Ni(acac)2 adsorbed on Al/Ni-terminated NiAl(110) precovered with 7.3 CH3 per nm², 1.64 nm² cell, acac: acetylacetonate
functional: RPBE//rev-vdW-DF2
remark: the same calculation in rev-vdW-DF2 missed its lab check on clean surfaces; it binds differently on the clean surface
adsorption energy penalty vs. the clean surface (positive = weaker binding): 0.71 eV

Al(CH3)3 adsorbed on Mo(110) precovered with 7.1 CH3 per nm², 1.12 nm² cell
functional: r²SCAN+rVV10//rev-vdW-DF2
remark: the same calculation in rev-vdW-DF2 missed its lab check on clean surfaces; an adsorbed state may be short-lived; it binds differently on the clean surface
adsorption energy penalty vs. the clean surface (positive = weaker binding): 1.51 eV

SiH3N(CH3)2 adsorbed on Si-terminated IrSi(011) (axes b < a < c) precovered with 3.8 PF3 per nm², 1.57 nm² cell
functional: RPBE//rev-vdW-DF2
remark: the same calculation in rev-vdW-DF2 missed its lab check on clean surfaces; a pose with a barely broken bond is lower; an adsorbed state may be short-lived; it may split as it lands
adsorption energy penalty vs. the clean surface (positive = weaker binding): 1.36 eV

CO₂* on CO-precovered Ru(0001), 9.8 CO nm⁻², slab area 1.02 × 10⁻¹⁴ cm² per cell
functional: rev-vdW-DF2
remark: this method missed its lab check on clean surfaces; it binds differently on the clean surface
adsorption energy penalty vs. the clean surface (positive = weaker binding): 0.02 eV

HCOOH adsorbed on Cl-precovered Rh(111) with 6.0 Cl atoms per nm², slab area 1.01 × 10⁻¹⁴ cm² per cell
functional: r²SCAN+rVV10//rev-vdW-DF2
remark: the same calculation in rev-vdW-DF2 missed its lab check on clean surfaces; an adsorbed state may be short-lived; the slab's lower magnetic state isn't used
adsorption energy penalty vs. the clean surface (positive = weaker binding): 0.01 eV

PF₃ adsorbed on P-precovered Ir(111) with 5.0 P atoms per nm², slab area 1.61 × 10⁻¹⁴ cm² per cell
functional: r²SCAN+rVV10//rev-vdW-DF2
remark: the same calculation in rev-vdW-DF2 missed its lab check on clean surfaces; the surface itself rearranges; the layer rearranges into a higher form than its reference, and a lower one may exist; the clean surface's cell may differ in width
adsorption energy penalty vs. the clean surface (positive = weaker binding): 0.62 eV

SiCl2SiCl3 adsorbed on Si-terminated CoSi2(111) precovered with 2.0 Co(Cp) per nm², slab area 1.49 × 10⁻¹⁴ cm² per cell
functional: optB88-vdW//rev-vdW-DF2
remark: the same calculation in rev-vdW-DF2 missed its lab check on clean surfaces; the clean surface's cell may differ in width
adsorption energy penalty vs. the clean surface (positive = weaker binding): -0.47 eV

Si₂H₆ adsorbed on the Cl-precovered Si-terminated C54-TiSi₂(111) surface (10.3 Cl/nm²), slab area 1.36 × 10⁻¹⁴ cm² per cell
functional: optB88-vdW//rev-vdW-DF2
remark: the same calculation in rev-vdW-DF2 missed its lab check on clean surfaces; the surface itself rearranges; the layer rearranges into a lower form than its reference; an adsorbed state may be short-lived; it may split as it lands; the layer has a lower arrangement that the search missed; may include a further rebuilding of the surface; it binds differently on the clean surface
adsorption energy penalty vs. the clean surface (positive = weaker binding): 0.11 eV

Al(CH3)3 adsorbed on Al-terminated θ-CuAl2(001) precovered with 1.6 dmap per nm², 1.83 nm² cell, dmap: 1-dimethylamino-2-propoxide
functional: rev-vdW-DF2
remark: this method missed its lab check on clean surfaces; the clean surface's cell may differ in width
adsorption energy penalty vs. the clean surface (positive = weaker binding): 0.09 eV

SiCl₃ on the Si-terminated tetragonal MoSi₂(112) surface at an initial N coverage of 7.3 atoms/nm², slab area 1.24 × 10⁻¹⁴ cm² per cell
functional: r²SCAN+rVV10//rev-vdW-DF2
remark: the same calculation in rev-vdW-DF2 missed its lab check on clean surfaces; the surface itself rearranges; the layer rearranges into a lower form than its reference; an adsorbed state may be short-lived; may include a further rebuilding of the surface
adsorption energy penalty vs. the clean surface (positive = weaker binding): 0.54 eV

Ni(dmap)2 adsorbed on Ni-terminated δ-Ni2Si(100) (axes b < a < c) precovered with 5.1 I per nm², 1.57 nm² cell, dmap: 1-dimethylamino-2-propoxide
functional: r²SCAN+rVV10//rev-vdW-DF2
remark: the same calculation in rev-vdW-DF2 missed its lab check on clean surfaces; it binds differently on the clean surface
adsorption energy penalty vs. the clean surface (positive = weaker binding): 1.74 eV

SiH₃SiH₂SiH₂(ads) on NiSi(111) (Ni/Si-terminated, precovered with Cp at 1.9 × 10¹⁴ cm⁻²), slab area 1.54 × 10⁻¹⁴ cm² per cell
functional: rev-vdW-DF2
remark: this method missed its lab check on clean surfaces; the clean surface's cell may differ in width
adsorption energy penalty vs. the clean surface (positive = weaker binding): -0.07 eV